Simulation summary

Within r2SCAN meta-GGA, a-TaIrSi (atomic ratio Ta:Ir:Si = 65:21:14) (remark: a learned potential made the glass) is found to have a harmonic lattice specific heat CV at 100 K of 0.106 kJ/(kg K), a harmonic lattice specific heat CV at 150 K of 0.126 kJ/(kg K), a harmonic lattice specific heat CV at 200 K of 0.136 kJ/(kg K), a harmonic lattice specific heat CV at 250 K of 0.142 kJ/(kg K), a harmonic lattice specific heat CV at room temperature of 0.145 kJ/(kg K) and a harmonic lattice specific heat CV at 400 K of 0.149 kJ/(kg K).